Calculated properties

DFT (r2SCAN) gives an In atom (bonded to 6 O; 2.82 Å from the defect) at two interstitial H from a split H2 (charge 0; as one H on metal and a hydroxyl; the metals nearest to either H are Zn at 1.7 Å, Zn at 1.8 Å, Zn at 2.2 Å, In at 2.6 Å and In at 2.8 Å) in non-crystalline In–Ga–Zn oxide with [In]:[Ga]:[Zn] = 2:1:3 (remark: not checked against measurements; a learned potential made the glass; with the core hole its sign may differ) an initial-state In 1s binding-energy shift (relative to its element's mean in the defect-free film) of 0.17 eV and an initial-state In 1s binding-energy shift (relative to the same atom without the defect) of 0.32 eV.
DFT (r2SCAN) predicts that an In atom (bonded to 5 O; to 6 O without the defect; 3.92 Å from the defect) at interstitial H (charge -1; as H on metal; nearest metals Ga at 1.6 Å, In at 2.1 Å, In at 2.6 Å, In at 3.2 Å and In at 3.5 Å) in amorphous InGaO_x (In/Ga = 2/1) (remark: not checked against measurements; a learned potential made the glass; usually not the lowest form at this charge; without the cell's charged background, about 0.2 eV higher per unit of positive charge; with the core hole its sign may differ) has an initial-state In 1s binding-energy shift (relative to its element's mean in the defect-free film) of 0.33 eV and an initial-state In 1s binding-energy shift (relative to the same atom without the defect) of -0.05 eV.
DFT (r2SCAN) predicts that an In atom (bonded to 5 O; 3.69 Å from the defect) at an O vacancy (charge 0; the missing O was bonded to 3 In and 1 Ga; nearest metals Ga at 1.7 Å, In at 1.9 Å, In at 2.4 Å, In at 2.9 Å and In at 3.5 Å) in non-crystalline In–Ga–Zn oxide with [In]:[Ga]:[Zn] = 10:1:1 (remark: not checked against measurements; a learned potential made the glass; with the core hole its sign may differ) has an initial-state In 1s binding-energy shift (relative to its element's mean in the defect-free film) of -0.02 eV and an initial-state In 1s binding-energy shift (relative to the same atom without the defect) of 0.01 eV.
DFT (r2SCAN) gives an In atom (bonded to 5 O; to 6 O without the defect; 2.69 Å from the defect) at an O vacancy (charge +2; the missing O was bonded to 2 In, 1 Ga and 1 Zn; nearest metals Zn at 2.0 Å, Ga at 2.5 Å, In at 2.6 Å, In at 2.7 Å and Ga at 2.8 Å) in non-crystalline In–Ga–Zn oxide with [In]:[Ga]:[Zn] = 2:1:2 (remark: not checked against measurements; a learned potential made the glass; without the cell's charged background, about 0.2 eV higher per unit of positive charge; with the core hole its sign may differ) an initial-state In 1s binding-energy shift (relative to its element's mean in the defect-free film) of -0.05 eV and an initial-state In 1s binding-energy shift (relative to the same atom without the defect) of 0.16 eV.